We ran LDA on KCdCO3Cl (space group No. 187) (remark: doubtful) and found that its harmonic mean of the directional hole effective masses is 5.315 m₀. When Al3In3P2Bi3Sb (space group Pmm2) is calculated with PET-OMAD-S (machine-learned potential), the lowest ω_opt(Γ) (< 0 if imaginary) is 26.12 1/cm. We ran LDA on Mn2Ni3Au3 (space group No. 47) (remark: doubtful: it includes the strain energy of another functional's geometry) and found that its enthalpy of formation is 0.1 eV per atom. We ran SevenNet-0 (machine-learned potential) on Co21NiPt2 (space group No. 71) (at 6 gigapascals) and found that its average volume per atom is 11 Å3/atom.